DFT results

formula & space group & method & maximum absolute site-projected moment within Cu spheres [μ_B] \\
\hline
monoclinic CuMgSi$_2$O$_6$ & C2/c & HSE06 & 0.79 \\